DFT results

compound; symmetry; case; method; computed band gap [eV]
Ba2SrAu6(10-10) slab; P6/mmm, #191; 21.4 Å film; hybrid DFT (HSE06); 0.00
Ta8Ni; I4/mmm; (110) surface, 13.5 Å film; optPBE-vdW; 0.00
Mg8SiSn3; Pm-3m; (111) surface, 11.5 Å film; HISS; 0.82
MnRh2Ga(110) slab; Fm-3m, #225; 6.3 Å film; hybrid DFT (HSE06); 0.00